Computed values

With WC, we obtain for a neutral Sn vacancy (next to 4 Al, 1 Ga and 4 Mn) in Mn2GaAlSn2 (space group P4mm) (24-atom cell) an electronic DOS in a window of about ±0.4 eV centered on the Fermi energy of 0.660 states/eV per atom, a spin polarization near EF of -23.87 %, a total spin moment ms of the cell of 23.04 μB and a largest local magnetic moment (spin contribution) of 2.989 μB.

Calculations on PbSi₁₁ (space group P3m1) with GGA-PBE yield an electronic DOS in a window of about ±0.4 eV centered on the Fermi energy of 0.103 states/eV per atom.

Calculations on a neutral vacancy on the Ga sublattice (next to 3 N) in Ga₃AlN₃As (space group P3m1) (32-site supercell) with LDA yield an electronic DOS in a window of about ±0.4 eV centered on the Fermi energy of 0.146 states/eV per atom.

With optB88-vdW, we obtain for a neutral vacancy on the Se sublattice (site 3 of 4) in NbWMo₂Se₈ (space group P6̄m2) (36-site supercell) an electronic DOS in a window of about ±0.4 eV centered on the Fermi energy of 0.297 states/eV per atom.